DFT results

sphalerite-structure AlN:(B,Y) with 8.33 at.% B and 8.33 at.% Y relative to all cations, 0 GPa, Al40B4Y4N48 quasirandom supercell, single configuration by LDA (remark: not checked against measurements) => energy relative to the wurtzite phase 46.3 meV per formula unit
sphalerite-structure AlN:(Be,Ge) with 12.5 at.% Be and 12.5 at.% Ge relative to all cations, 0 GPa, Al36Be6Ge6N48 quasirandom supercell, single configuration by LDA (remark: not checked against measurements) => energy relative to the wurtzite phase 4.7 meV per formula unit
layered hexagonal (held flat) Zn0.67Mg0.33O with Be on 4.17% of the cation sites, stress-free, one quasi-random Zn30Mg16Be2O48 cell by r2SCAN (remark: not checked against measurements) => energy relative to the wurtzite phase 68.4 meV per formula unit
layered hexagonal (held flat) ZnO with Na on 16.7% of the cation sites and Ga on 16.7% of the cation sites, stress-free, one quasi-random Zn32Na8Ga8O48 cell by r²SCAN+rVV10 (remark: not checked against measurements) => energy relative to the wurtzite phase 59.6 meV per formula unit
h-BN-like BeO with 50% Mg substitution on the cation sublattice, layers constrained to be planar, 0 GPa, Be24Mg24O48 quasirandom supercell, single configuration by PBEsol (remark: not checked against measurements) => energy relative to the wurtzite phase 149.1 meV per formula unit
layered hexagonal ZnO co-doped with 16.7 cat% Li and 16.7 cat% In, held flat, 0 GPa, Zn32Li8In8O48 quasirandom supercell, single configuration by r²SCAN+rVV10 (remark: not checked against measurements) => energy relative to the wurtzite phase 43.0 meV per formula unit
rock salt GaN with Be on 4.17% of the cation sites and Zr on 4.17% of the cation sites, stress-free, one quasi-random Ga44Be2Zr2N48 cell by HSE06 on r²SCAN+rVV10 geometries (remark: the same calculation in r2SCAN+rVV10 missed its lab check) => energy relative to the wurtzite phase 860.4 meV per formula unit
layered hexagonal (held flat) AlN with Ca on 12.5% of the cation sites and Sn on 12.5% of the cation sites, stress-free, one quasi-random Al36Ca6Sn6N48 cell by LDA (remark: not checked against measurements) => energy relative to the wurtzite phase 199.8 meV per formula unit
layered hexagonal GaN co-doped with 4.17 cat% Mg and 4.17 cat% Sn, held flat, 0 GPa, Ga44Mg2Sn2N48 quasirandom supercell, single configuration by r²SCAN+rVV10 (remark: not checked against measurements) => energy relative to the wurtzite phase 450.3 meV per formula unit
B1-phase Al0.75Sc0.25N with Mg occupying 4.17% and Hf occupying 4.17% of cation sites, 0 GPa, Al32Sc12Hf2Mg2N48 quasirandom supercell, single configuration by r2SCAN (remark: the same calculation in r2SCAN+rVV10 missed its lab check) => energy relative to the wurtzite phase 164.2 meV per formula unit
sphalerite-structure GaN:Sb (16.7 at.% of cations), 0 GPa, Ga40Sb8N48 quasirandom supercell, single configuration by LDA (remark: not checked against measurements; sensitive to the k-mesh or electronic state) => energy relative to the wurtzite phase 0.7 meV per formula unit
zinc blende Zn0.67Mg0.33O with Se on 4.17% of the anion sites, stress-free, one quasi-random Zn32Mg16O46Se2 cell by r²SCAN+rVV10 (remark: not checked against measurements) => energy relative to the wurtzite phase 24.1 meV per formula unit
sphalerite-structure GaN:(Be,Ge) with 16.7 at.% Be and 16.7 at.% Ge relative to all cations, 0 GPa, Ga32Be8Ge8N48 quasirandom supercell, single configuration by r2SCAN (remark: not checked against measurements) => energy relative to the wurtzite phase -11.8 meV per formula unit
layered hexagonal ZnO co-doped with 16.7 cat% Li and 16.7 cat% Y, held flat, 0 GPa, Zn32Li8Y8O48 quasirandom supercell, single configuration by LDA (remark: not checked against measurements) => energy relative to the wurtzite phase 65.5 meV per formula unit
B1-phase GaN with Mg occupying 8.33% and Sn occupying 8.33% of cation sites, 0 GPa, Ga40Mg4Sn4N48 quasirandom supercell, single configuration by PBEsol (remark: the same calculation in r2SCAN+rVV10 missed its lab check) => energy relative to the wurtzite phase 684.2 meV per formula unit
rocksalt-structured AlN with substitutional Y at a cation fraction of 25%, 0 GPa, Al36Y12N48 quasirandom supercell, single configuration by LDA (remark: the same calculation in r2SCAN+rVV10 missed its lab check) => energy relative to the wurtzite phase 86.2 meV per formula unit